Cu2Co8In5Ga (I4/mmm) | PBEsol+DMFT | maximum dynamically screened moment of a d shell in the paramagnetic state: 0.722 Bohr magnetons | maximum equal-time d-shell moment: 1.541 Bohr magnetons | effective mass enhancement: 2.291
Mn₄CdGaC₂ (P6̄m2), same cell size and shape as Mn₄ZnGaC₂ | PBEsol+DMFT | maximum dynamically screened moment of a d shell in the paramagnetic state: 1.680 Bohr magnetons | maximum equal-time d-shell moment: 2.471 Bohr magnetons | effective mass enhancement: 3.737
CrIr2 (I4/mmm) | PBEsol+DMFT | maximum dynamically screened moment of a d shell in the paramagnetic state: 0.388 Bohr magnetons | maximum equal-time d-shell moment: 2.034 Bohr magnetons | effective mass enhancement: 1.217
Co₃Pt₂Cu (C2/m), -0.75% isotropic strain within the (001) plane | PBEsol+DMFT | maximum dynamically screened moment of a d shell in the paramagnetic state: 1.313 Bohr magnetons | maximum equal-time d-shell moment: 1.788 Bohr magnetons | effective mass enhancement: 2.986
Co₂AuSn₄ (R3̄m) | PBEsol+DMFT | maximum dynamically screened moment of a d shell in the paramagnetic state: 0.139 Bohr magnetons | maximum equal-time d-shell moment: 1.347 Bohr magnetons | effective mass enhancement: 1.274
NiCuAsO (P4/nmm), on the lattice of PdCuAsO | PBEsol+DMFT | maximum dynamically screened moment of a d shell in the paramagnetic state: 0.446 Bohr magnetons | maximum equal-time d-shell moment: 1.046 Bohr magnetons | effective mass enhancement: 2.184
CoIrAl₂Cu₂ (C2/m) | PBEsol+DMFT (remark: doubtful: the cells may differ in a second way, such as a distortion that only some of them made, so their differences needn't come from the stated change) | maximum dynamically screened moment of a d shell in the paramagnetic state: 0.313 Bohr magnetons | maximum equal-time d-shell moment: 1.392 Bohr magnetons | effective mass enhancement: 1.357
TiCo₅ (F4̄3m), +1.5% isotropic strain within the (001) plane | PBEsol+DMFT | maximum dynamically screened moment of a d shell in the paramagnetic state: 1.323 Bohr magnetons | maximum equal-time d-shell moment: 1.760 Bohr magnetons | effective mass enhancement: 2.469
Mn2Ru5RhGa4 (Cm), +2% biaxial strain in the (010) plane | PBEsol+DMFT (remark: not the ground state) | maximum dynamically screened moment of a d shell in the paramagnetic state: 3.091 Bohr magnetons | maximum equal-time d-shell moment: 3.369 Bohr magnetons
Cr₂Ru₃Rh₃Hg₄ (Pmmm) | PBEsol+DMFT | maximum dynamically screened moment of a d shell in the paramagnetic state: 0.984 Bohr magnetons | maximum equal-time d-shell moment: 2.233 Bohr magnetons | effective mass enhancement: 1.661
Cr₂ZrTi₂CN₄ (Imm2) | PBEsol+DMFT | maximum dynamically screened moment of a d shell in the paramagnetic state: 2.392 Bohr magnetons | maximum equal-time d-shell moment: 2.829 Bohr magnetons
MoSSe (Cm) | PBEsol+DMFT | maximum dynamically screened moment of a d shell in the paramagnetic state: 0.000 Bohr magnetons | maximum equal-time d-shell moment: 1.741 Bohr magnetons